Computed values

TaSe3 (P21/m)
functional: r²SCAN+rVV10
formation energy: -0.72 eV per atom

tetragonal TmZrSb (I4/mmm)
functional: r2SCAN meta-GGA
bulk modulus: 83 GPa